Boltzmann transport with scattering in proportion to the density of states (r²SCAN's bands fitted to HSE06's, with spin-orbit coupling) run on BiSb3Te6 (R-3m), temperature: 600, bands: hse06, doping: 19 finished: Seebeck coefficient with 10¹⁹ electrons per cm³ at 600 K, with scattering in proportion to the density of states = -127 μV/K, Seebeck coefficient with 10¹⁹ holes per cm³ at 600 K, with scattering in proportion to the density of states = -15 μV/K